Computed values

PdNiCu(110) (space group I4mm), 9.4 Å thick
functional: DFT (r2SCAN)
mean NN distance: 2.456 Å
film thickness (nucleus to nucleus): 7.760 Å
min. internuclear distance: 2.404 Å

double perovskite La2NiPtO6(010), 5.7 Å thick
functional: DFT (r2SCAN)
mean NN distance: 1.977 Å
film thickness (nucleus to nucleus): 4.918 Å
min. internuclear distance: 1.755 Å

YScNi2Zn(010) (space group Imm2), 10.4 Å thick
functional: DFT (r2SCAN)
mean NN distance: 2.483 Å
film thickness (nucleus to nucleus): 9.614 Å
min. internuclear distance: 2.207 Å

CaRuBN (space group P4/nmm), (100) surface, 7.1 Å film
functional: DFT (r2SCAN)
mean NN distance: 1.832 Å
film thickness (nucleus to nucleus): 5.327 Å
min. internuclear distance: 1.333 Å

ScCoGe, (10-10) thin film, ~11 Å thick, indexed on the ordered crystal's axes, outermost Sc replaced by Ti
functional: DFT-PBEsol
mean NN distance: 2.495 Å
vertical distance between the top and bottom atoms: 9.636 Å
nearest-neighbour separation between a substitutional atom and the host film: 2.496 Å

CeAl, (110) film, about 9 Å thick, with Y for the outermost Ce
functional: DFT-PBEsol
mean NN distance: 2.832 Å
vertical distance between the top and bottom atoms: 7.262 Å
nearest-neighbour separation between a substitutional atom and the host film: 3.019 Å

CaMg2Cu2 (space group C2/m), (010) surface, 8.1 Å film
functional: DFT (r2SCAN)
mean NN distance: 2.606 Å
film thickness (nucleus to nucleus): 5.970 Å
min. internuclear distance: 2.396 Å

KRhF6 (space group R-3m), (11-20) surface, 7.5 Å film
functional: DFT (r2SCAN)
mean NN distance: 1.984 Å
film thickness (nucleus to nucleus): 6.553 Å
min. internuclear distance: 1.854 Å

TiPdIn, (10-10) thin film, around 8 angstroms thick, outermost indium swapped out for magnesium
functional: DFT-PBEsol
mean NN distance: 2.645 Å
vertical distance between the top and bottom atoms: 7.740 Å
nearest-neighbour separation between a substitutional atom and the host film: 2.635 Å

CsRbO(11-20) (space group R3m), 8.2 Å thick
functional: DFT-PBEsol
mean NN distance: 2.571 Å
film thickness (nucleus to nucleus): 6.694 Å
min. internuclear distance: 2.504 Å

NbW(010) (space group Cmmm), 4.5 Å thick
functional: DFT (r2SCAN)
mean NN distance: 2.670 Å
film thickness (nucleus to nucleus): 2.297 Å
min. internuclear distance: 2.541 Å

LaTa2Ru3 (space group P4/mmm), (110) surface, 4.4 Å film
functional: DFT (r2SCAN)
mean NN distance: 2.614 Å
film thickness (nucleus to nucleus): 2.893 Å
min. internuclear distance: 2.451 Å

TiMoVO6 (space group P42nm), (100) surface, 9.4 Å film
functional: DFT (r2SCAN)
mean NN distance: 1.846 Å
film thickness (nucleus to nucleus): 9.402 Å
min. internuclear distance: 1.727 Å

Sr2PdO3 (space group Immm), (010) surface, 8.0 Å film
functional: DFT (r2SCAN)
mean NN distance: 2.169 Å
film thickness (nucleus to nucleus): 6.329 Å
min. internuclear distance: 1.974 Å

PdAu4In(100) (space group C2/m), 17.4 Å thick
functional: DFT (r2SCAN)
mean NN distance: 2.831 Å
film thickness (nucleus to nucleus): 15.89 Å
min. internuclear distance: 2.782 Å

L12-ordered AgCu3(111), 8.6 Å thick
functional: DFT (r2SCAN)
mean NN distance: 2.569 Å
film thickness (nucleus to nucleus): 6.673 Å
min. internuclear distance: 2.548 Å